First-principles data

Compound & Space group & Case & expt. & Method & Calculated min. direct gap [eV] \\
\hline
rock-salt BaSe (110) & Fm$\bar{3}$m, no. 225 & 6.9 Å film & bulk BaSe (NaCl type, Fm-3m): smallest direct gap 3.66 eV (single crystal, 2 K, direct gap at X point) & HSE06@PBE & 1.903 \\
tetragonal Cd$_3$SeTe$_2$ & I$\bar{4}$m2, no. 119 & - & - & PBE+D3(BJ) & 0.617 \\
orthorhombic InAl$_2$PAs$_2$ (100) & Imm2, no. 44 & 6.1 Å film & - & HSE06@PBE & 1.350 \\
Si$_3$N$_4$ & - & slab cut parallel to the (0001) plane, about 7 Å thick & - & PBE+D3(BJ) & 1.915 \\
wurtzite Si$_{0.5}$Ge$_{0.5}$ (11$\bar{2}$0) & P6$_3$mc, no. 186 & 3.9 Å film, hydrogen-capped & - & HSE06@PBE & 4.065 \\
trigonal ordered Na$_{1.5}$Li$_{1.5}$Sb (11$\bar{2}$0) & P3m1, no. 156 & 5.1 Å film & - & PBE+D3 & 0.474 \\
YAl2N3 & Cmc21 & (110) surface, 15.0 Å film & - & HSE06@PBE & 3.175 \\
BiSbSeTe2 & R3m & sheet, 1 layer & - & LDA & 1.010 \\
trigonal Li$_3$LaCSe & P3m1, no. 156 & - & - & PBEsol & 1.714 \\
Si$_3$H & - & 2D sheet, with F for the outermost H & - & PBE0@PBE & 2.712 \\
monoclinic ordered Sn$_{0.5}$Ge$_{0.5}$O$_2$ (010) & P2$_1$/c, no. 14 & 7.0 Å film & - & HSE06@PBE & 3.236 \\
monoclinic Bi$_3$SbTe$_6$ & Pm, no. 6 & - & - & LDA & 0.282 \\
rhombohedral ordered GaSe$_{0.5}$S$_{0.5}$ & R3m, no. 160 & 2D sheet, 1 layer & - & HSE06@PBE & 3.048 \\
monoclinic ordered Hf$_{0.8}$Zr$_{0.2}$S$_2$ & C2/m, no. 12 & - & - & LDA & 0.765 \\
c-Si (001) & - & 12.2 Å film, hydrogen-capped & bulk Si (Fd-3m): smallest direct gap 3.4 eV (300 K) & r2SCAN & 1.325 \\
monoclinic Mg$_2$ZnSi$_3$N$_6$ (010) & Cm, no. 8 & 9.2 Å film & - & HSE06@PBE & 2.688 \\
chalcopyrite CuInS$_2$ (110) & - & 9.9 Å film & bulk CuInS2 (I-42d): band gap 1.55 eV (bulk) & r2SCAN & 0.818 \\
barite-type KO$_4$Cl (001) & - & 11.2 Å film & bulk KO4Cl (Pnma): band gap 6.0 eV (approximate value) & PBE0@PBE & 8.197 \\
Sr2ZrTiO6 & I4/m & - & - & PBEsol & 2.715 \\
SnSb2Te4 & R-3m & sheet, 2 layers & - & HSE06 & 0.546 \\
monoclinic ordered InTe$_{0.5}$Se$_{0.5}$ & Cm, no. 8 & 2D sheet, 2 layers & - & r2SCAN+D3(BJ) & 1.351 \\
PdTa2N3Br3 & Cm & - & - & PBE+D3(BJ) & 0.914 \\
trigonal GaAl$_2$PAs$_2$ (11$\bar{2}$0) & P3m1, no. 156 & 7.9 Å film & - & PBE+D3(BJ) & 1.415 \\
trigonal ordered Hf$_{0.75}$Zr$_{0.25}$SSe & P3m1, no. 156 & 2D sheet, 1 layer & - & r2SCAN+rVV10 & 1.000 \\